Simulation summary

formula & symmetry & functional & remark & formation energy per atom [eV atom⁻¹] \\
\hline
SnHgPb₄Te₆ & P3̄m1 & LDA+SOC & doubtful: it includes the strain energy of another functional's geometry & -0.2 \\
WPBr & P6̄m2 & SevenNet-0 (machine-learned potential) & doubtful: it includes the strain energy of another functional's geometry & -0.1 \\
PtW₂Si₃ & Cm & WC & doubtful: it includes the strain energy of another functional's geometry & -0.2 \\
Ge₂Sn₅C₅ & P3m1 & rev-vdW-DF2 & - & 1.2 \\
TiSn2S5Se & P3m1 & PBE+D3(BJ) & - & -0.8 \\
ordered Hf₁.₅Zr₁.₅O & C2 & SevenNet-l3i5 (machine-learned potential) & - & -1.4 \\
TlCuF₄ & R3̄m & revTPSS & doubtful: it includes the strain energy of another functional's geometry & -1.4 \\
ordered InSe₀.₅S₀.₅ & P6̄m2 & PBE+D3 & doubtful: it includes the strain energy of another functional's geometry & -0.6 \\